Computed values

BaIrP (P213, no. 198), Se_P center, 1 in 8 by DFT-LDA -> density of states within about 0.4 eV of the Fermi level 0.284 states/eV per atom
diplatinum silicide (I4/mmm, no. 139), Mn_Pt center, 1 in 16 by HSEsol -> density of states within about 0.4 eV of the Fermi level 0.139 states/eV per atom